First-principles data

- wurtzite MgO in P63mc: revPBE modulus of rigidity (Hill average) 47.26 GPa, Young's modulus E in the Hill approximation 123.7 GPa, single-crystal elastic constant C11 181.7 GPa, single-crystal elastic constant C12 87.37 GPa, single-crystal elastic constant C13 80.50 GPa [measured: MgO (periclase, Fm-3m): shear modulus 129.4 GPa; MgO (phase not stated): Young's modulus 310 GPa (single crystal, 298 K, whisker, along whisker axis)]
- AlSb in F-43m: PET-OMat-S (machine-learned potential) modulus of rigidity (Hill average) 28.23 GPa, Young's modulus E in the Hill approximation 71.11 GPa, E − E<sub>WZ</sub> -3.62 meV/atom [measured: shear modulus 33 GPa (polycrystal, 298 K), Young's modulus 83 GPa (polycrystal, 298 K)]
- caesium hexafluorotitanate in P-3m1: r²SCAN modulus of rigidity (Hill average) 12.86 GPa, Young's modulus E in the Hill approximation 33.29 GPa, single-crystal elastic constant C11 50.10 GPa, single-crystal elastic constant C12 22.29 GPa, single-crystal elastic constant C13 17.74 GPa
- Sn2GeSi in P-4m2: PET-OMat-S (machine-learned potential) modulus of rigidity (Hill average) 30.99 GPa, Young's modulus E in the Hill approximation 76.42 GPa, single-crystal elastic constant C11 94.60 GPa, single-crystal elastic constant C12 15.86 GPa, single-crystal elastic constant C13 33.09 GPa, single-crystal elastic constant C33 76.23 GPa